Simulation summary

stannite CdCu2SiTe4, cadmium on the copper site (Cd_Cu) / r2SCAN+rVV10 with HSE06 band edges / transition level above valence band (+1/0) 1.27 eV / transition level below conduction band (+1/0) 0.02 eV
HZO (Pc, #7), yttrium–gallium defect pair (Y_Zr–Ga_Hf), ordered alloy structure / DFT-HSE06 (remark: Ga_Hf–Y_Zr(-4) can rearrange into a lower defect; some electrons of Ga_Hf–Y_Zr(-4) may be the host's own; the host may rearrange around Ga_Hf–Y_Zr(-4); shallow levels aren't counted) / lowest stable charge -4 e
alpha-Al2O3 (R-3c), La on Al's site next to interstitial Cu / DFT-HSE06 (remark: La_Al–Cu_i(+2) is lower with its parts further apart) / net spin moment (charge +2) 1 μB
L12 PdNi3, (110) slab, terminated by half a layer of Ni over NiPd / DFT-r2SCAN / moment within spheres of topmost atoms (Ni) 0.96 μB / moment within spheres of topmost atoms (Pd) 0.28 μB
RuAsTe (P2_1/c, #14), substitutional selenium impurity at the tellurium site (Se_Te), under the most favorable growth conditions for the defect / r2SCAN with HSE06 band edges / formation energy with Fermi level in mid gap 0.22 eV
C8H4ClN2OTl (P2_1/c, #14), (011) slab, terminated by N (out of ON) over half a layer of C, TlCl, O, O (out of ON) and C / r2SCAN+rVV10 / surface energy 0.33 J/m²
KMgPO4·H2O (Pmn21), (110) surface, ending in H over O and O / DFT-r2SCAN / outer atoms move out from slab middle (H) -0.29 Å
cadmium ferrite (CdFe2O4), (311) slab, terminated by half a layer of Fe over 2 O / r2SCAN+U / surface energy 1.26 J/m²